| formula | system | theory | remark | molecular adsorption energy (negative if bound) [eV] |
|---|---|---|---|---|
| (101) surface of α-cristobalite SiO2 with 4.9 single Si-OH groups per nm² | MoO2Cl2 adsorbed on a full inhibitor layer of (dimethylamino)trimethylsilane (bound by SiMe3(NMe2) + H* → SiC3H9* + C2H7N; 2.5 per nm²), 1.63 nm² cell | r2SCAN+rVV10 | not checked against measurements | -0.41 |